Simulation summary

Formula & Case & Theory & Remark & Shift of the Fermi level relative to the conduction band edge due to spin-orbit coupling (rigid-band undoped host, same electron count) [eV] \\
\hline
Zn$_2$SnO$_4$ (P$_{4122}$) with substitutional Si_Zn on 3.12% of Zn sites, 7.7×10²⁰ /cm³ & ordered neutral dopants, site coordinated by 4 O, undoped-host r2SCAN lattice, point symmetry 2 & DFT-r2SCAN & not checked against measurements; another form is close in energy, and other methods may prefer it & 0.000 \\
F-43m phase of BP with S-for-P substitution at 3.12% of the P positions (doping level 1.3×10²¹ cm⁻³) & periodic dopants in the neutral charge state, lattice vectors of the r2SCAN-relaxed undoped host & DFT-r2SCAN & not checked against measurements & 0.000 \\